Calculated properties

With PBEsol+DMFT, we obtain for MoPtGa [Cmmm] (+2% uniaxial strain along [100]) a largest lasting moment of a d shell in the paramagnet of 0.201 μB, a largest instantaneous moment of a d shell of 1.789 μB and a mass enhancement of the quasiparticles of 1.144.

With PBEsol+DMFT, we obtain for TiMnRh2 [P4/mmm] (remark: not the ground state) a largest lasting moment of a d shell in the paramagnet of 3.704 μB and a largest instantaneous moment of a d shell of 3.845 μB.

Calculations on WRuCu [I4mm] with PBEsol+DMFT yield a largest lasting moment of a d shell in the paramagnet of 0.202 μB, a largest instantaneous moment of a d shell of 1.514 μB and a mass enhancement of the quasiparticles of 1.149.

Calculations on RuSe4 [C2/m] with PBEsol+DMFT yield a largest lasting moment of a d shell in the paramagnet of 0.044 μB, a largest instantaneous moment of a d shell of 1.373 μB and a mass enhancement of the quasiparticles of 1.072.

With PBEsol+DMFT, we obtain for TiVSnS6 [R3] a largest lasting moment of a d shell in the paramagnet of 0.552 μB, a largest instantaneous moment of a d shell of 1.834 μB and a mass enhancement of the quasiparticles of 1.441.

Calculations on L12 TaCo3 with PBEsol+DMFT yield a largest lasting moment of a d shell in the paramagnet of 0.218 μB, a largest instantaneous moment of a d shell of 1.440 μB and a mass enhancement of the quasiparticles of 1.476.

Calculations on HfZrVS6 [R3] with PBEsol+DMFT yield a largest lasting moment of a d shell in the paramagnet of 1.108 μB, a largest instantaneous moment of a d shell of 1.920 μB and a mass enhancement of the quasiparticles of 2.002.

With PBEsol+DMFT, we obtain for HfCoGe [Pnma] a largest lasting moment of a d shell in the paramagnet of 0.214 μB, a largest instantaneous moment of a d shell of 1.421 μB and a mass enhancement of the quasiparticles of 1.290.

Calculations on TiFe4Ir [F-43m] (+2.4% uniaxial strain parallel to [001]) with PBEsol+DMFT yield a largest lasting moment of a d shell in the paramagnet of 1.145 μB, a largest instantaneous moment of a d shell of 2.067 μB and a mass enhancement of the quasiparticles of 2.595.

With PBEsol+DMFT, we obtain for FeGa4Al [I4/mcm] (+3% uniaxial strain along [110], other dimensions held) a largest lasting moment of a d shell in the paramagnet of 0.539 μB, a largest instantaneous moment of a d shell of 1.748 μB and a mass enhancement of the quasiparticles of 1.436.

Calculations on MnFe4Al3 [P4/mmm] (+2% uniaxial strain parallel to [001]) with PBEsol+DMFT yield a largest lasting moment of a d shell in the paramagnet of 1.711 μB, a largest instantaneous moment of a d shell of 2.506 μB and a mass enhancement of the quasiparticles of 2.473.

Calculations on Fe2AlS2 [I4/mmm] with PBEsol+DMFT yield a largest lasting moment of a d shell in the paramagnet of 0.194 μB, a largest instantaneous moment of a d shell of 1.796 μB and a mass enhancement of the quasiparticles of 1.323.

Calculations on YMnPdGe2 [I-4m2] with PBEsol+DMFT yield a largest lasting moment of a d shell in the paramagnet of 3.145 μB and a largest instantaneous moment of a d shell of 3.378 μB.

Calculations on ZrW2CrC4 [R3m] with PBEsol+DMFT yield a largest lasting moment of a d shell in the paramagnet of 1.404 μB, a largest instantaneous moment of a d shell of 2.302 μB and a mass enhancement of the quasiparticles of 2.402.

With PBEsol+DMFT, we obtain for Ca2LuNi7P3 [I-4m2] (cell parameters taken from Ca2LuPt7P3) a largest lasting moment of a d shell in the paramagnet of 0.203 μB, a largest instantaneous moment of a d shell of 1.010 μB and a mass enhancement of the quasiparticles of 1.561.

Calculations on LiVC2O6 [R-3] with PBEsol+DMFT yield a largest lasting moment of a d shell in the paramagnet of 1.979 μB and a largest instantaneous moment of a d shell of 2.164 μB.